DFT results

[SevenNet-l3i5 (machine-learned potential)] Sr₃Si₂Sb₄ (C2/c): volume = 32.7 Å³/atom